Formula, Space group, System, lab value, Theory, Result
tetragonal Ba2HgFeS4, "P4/mmm, #123", -, -, r²SCAN, net spin moment 0.41 μB per atom
YLuSi2O7, C2, -, -, MACE-MPA-0 (machine-learned potential), V/N 13.1 Å3/atom
monoclinic SnGeSeTe, "Cm, #8", -, -, PBEsol, lattice parameter a 13.95 angstrom; unit cell dimension b 4.179 angstrom; c-axis length 7.307 angstrom; mass density 6.311 g/cm3; average nearest-neighbor distance ⟨dNN⟩ 2.828 angstrom; β (conventional cell) 100.5 deg
CaMgNH, I41md, +1.5% biaxial strain in the (100) plane, -, GW (G0W0@PBE), theoretical min. direct gap 2.603 eV
trigonal Mg3Bi2, -, -, -, WC, V/N 27.6 Å3/atom
tetragonal Ca2NbPbO6, "P4/mmm, #123", -, -, PBEsol, mass density 5.555 g/cm3; average nearest-neighbor distance ⟨dNN⟩ 2.190 angstrom; lattice parameter a 4.133 angstrom; c-axis length 8.334 angstrom; mean distance d_avg of the 12 nearest atoms from the Ca site 2.933 angstrom
Sn2ScTaO6, P4/mmm, -, -, LDA, V/N 12.9 Å3/atom
trigonal AlBNP, "P3m1, #156", -, -, GW (G0W0@PBE), theoretical Eg 2.23 eV
AlS, -, "sheet, on the lattice of AlSe", -, HSE06@PBE, theoretical min. direct gap 3.404 eV
rhombohedral Mo6SbSe8, "R-3, #148", -, -, PET-OMAD-S (machine-learned potential), Hill-averaged shear modulus GH 34.55 GPa; Young's modulus (Voigt–Reuss–Hill average) 88.73 GPa; elastic tensor component C11 95.63 GPa; elastic tensor component C12 36.57 GPa; elastic tensor component C13 47.53 GPa; elastic tensor component C33 201.2 GPa
rhombohedral Hg6ZnSeTe6, "R3m, #160", +1% [0001] uniaxial strain, -, optB88-vdW, strain energy per atom 0.566 meV/atom; applied uniaxial stress (σ > 0 for tension) 0.542 GPa
trigonal Cd3Se2Te, "P3m1, #156", -, -, MACE-MPA-0+D3(BJ) (machine-learned potential), lowest optical phonon frequency at Γ (imaginary shown as negative) 25.48 1/cm
W2S3Se, -, "isolated sheet, biaxial in-plane strain ε = +1%", -, HSE06, theoretical min. direct gap 2.124 eV
hexagonal InP, "P63/mmc, #194", -, "InP (zincblende, F-43m): density = 4.8 g/cm³", PBE, mass density 5.602 g/cm3; average nearest-neighbor distance ⟨dNN⟩ 2.786 angstrom; lattice parameter a 3.884 angstrom; c-axis length 6.616 angstrom; minimum nearest-neighbour distance for In 2.786 angstrom
monoclinic Hf7ZrC8, "C2/m, #12", 10 GPa, -, PBE, longest Zr–neighbour distance in the first coordination sphere 2.310 angstrom; relative volume change -3.812 %
hexagonal TaNbN2, "P-6, #174", -, -, r²SCAN, DOS near EF (about ±0.4 eV) 0.104 states/eV per atom